Calculated properties

S7 Se3 Sn5 in P3m1, P3m1 order with 10% unlike pairs
functional: WC
remark: doubtful: it includes the strain energy of another functional's geometry
energy relative to the P3m1 order with 30% unlike pairs: -0.920 meV/atom

S3 Se5 W4 in P3m1, P3m1 order with 15% unlike pairs
functional: RPBE
remark: doubtful: it includes the strain energy of another functional's geometry
energy relative to the P3m1 order with 30% unlike pairs: 1.151 meV/atom